Simulation summary

Formula & Space group & Case & Functional & Result \\
\hline
Ti$_{2}$Sc$_{2}$O$_{7}$ & #38 & - & DFT-r2SCAN & volume 12.2 Å³/atom \\
L12 Pt$_{3}$Co & - & double counting: fixed, bands: r2scan, kelvin: 600 & r2SCAN+DMFT at 600 K with a fixed double counting, paramagnetic & paramagnet's gap by DMFT 0.0 eV; paramagnet's largest lasting local moment along one axis by DMFT 1.57 μB; largest instantaneous local moment along one axis by DMFT 1.90 μB \\
Ga2AlAs3 & Cc & - & DFT-r2SCAN & bulk modulus 74 GPa \\
TiHfCrO$_{7}$ & #2 & - & r2SCAN+rVV10 & volume 13.2 Å³/atom \\
Rh$_{12}$CrMo$_{3}$ & #187 & - & DFT-r2SCAN & largest atomic moment 2.66 μB; magnetisation 0.00 T; size of the spin polarisation at Fermi level 0.00 %; lead of parallel spins over the best other order -4.6 meV per magnetic atom \\
Sr2LaScO5 & P21/c & - & DFT-r2SCAN & energy of formation -3.41 eV/atom \\
Ga$_{9}$W & #12 & - & DFT-r2SCAN & volume 19.7 Å³/atom \\
AlSiTe3 & P-31m & - & r2SCAN+rVV10 & volume 29.2 Å³/atom \\
Sn$_{4}$TeS$_{3}$ & #221 & - & r2SCAN+rVV10 & density 5.51 g/cm³; energy above competing phases 149 meV/atom; cohesive energy 3.51 eV/atom; states at Fermi level 0.04 per eV per atom \\
CuTiO2 & Imma & - & r2SCAN+U & energy of formation -2.40 eV/atom \\
Co$_{4}$Fe$_{8}$V$_{3}$O$_{30}$P$_{3}$ & #5 & transition: Néel & HSE06 fit to orders & mean-field Néel temperature by the fit to orders in HSE06 487 K; Curie-Weiss temperature by the fit to orders in HSE06 -180 K; magnon bandwidth by the fit to orders in HSE06 88 meV; magnon speed by the fit to orders in HSE06 15.4 km/s \\
B$_{28}$C$_{3}$ & #1 & - & DFT-r2SCAN & net moment 0.00 μB/atom \\
BeSrI$_{4}$ & #88 & - & DFT-r2SCAN & density 4.61 g/cm³; energy above competing phases 71 meV/atom; cohesive energy 3.01 eV/atom \\
VNb$_{2}$Mg$_{2}$O$_{8}$ & #15 & - & r2SCAN+U & bulk modulus 151 GPa \\
Mn$_{11}$Nb$_{2}$Hf$_{6}$ & #166 & - & DFT-r2SCAN & energy of formation -0.13 eV/atom \\
BaV2Sb2 & Pnma & - & DFT-r2SCAN & density 5.61 g/cm³; energy above competing phases 174 meV/atom; cohesive energy 3.79 eV/atom; states at Fermi level 0.52 per eV per atom \\
ZrLuO$_{3}$F & #7 & - & DFT-r2SCAN & volume 12.0 Å³/atom \\
CaFeO2 & C2/m & - & PBEsol+DMFT at 600 K & share of one kind of magnetic ion in the states at the poorer edge of the gap by DMFT 80 % \\
MnTe$_{6}$O$_{13}$ & #148 & (11$\bar{2}$0) face & r2SCAN+U & surface energy 0.41 J/m2 \\
AlGa$_{2}$SbTe$_{6}$ & #2 & - & r2SCAN+rVV10 & energy of formation -0.31 eV/atom \\
MoIr$_{2}$O$_{7}$ & #14 & - & r2SCAN+rVV10 & density 8.88 g/cm³; energy above competing phases 29 meV/atom \\
NiGeWO$_{6}$ & #60 & - & r2SCAN+U & net moment 0.00 μB/atom \\
MoAu$_{2}$PtO$_{6}$ & #5 & - & DFT-r2SCAN & density 8.53 g/cm³; energy above competing phases 44 meV/atom; cohesive energy 4.52 eV/atom \\
Al$_{10}$Co$_{3}$Fe$_{7}$ & #10 & (30$\bar{2}$) face & DFT-PBEsol & surface energy 2.30 J/m2 \\
TiPbO$_{4}$ & #61 & - & r2SCAN+rVV10 & net moment 0.00 μB/atom \\
OsTi$_{4}$La$_{7}$O$_{21}$ & #165 & transition: Néel & HSE06 fit to orders & Curie-Weiss temperature by the fit to orders in HSE06 -85 K \\
Co$_{7}$H & #166 & - & DFT-r2SCAN & shear modulus 98 GPa; Young's modulus 253 GPa \\
Al$_{5}$GaMn$_{3}$ & #129 & - & DFT-r2SCAN & volume 14.3 Å³/atom \\
TaTiBa$_{2}$O$_{6}$ & #123 & - & DFT-r2SCAN & volume 13.3 Å³/atom \\
InCr$_{2}$Ti & #139 & - & DFT-r2SCAN & largest atomic moment 2.58 μB; magnetisation 0.00 T; size of the spin polarisation at Fermi level 0.00 % \\
Li2Tc4O9 & P-3c1 & - & DFT-r2SCAN & net moment 0.00 μB/atom \\
InLaS$_{2}$ & #141 & - & optB86b-vdW & volume 27.4 Å³/atom \\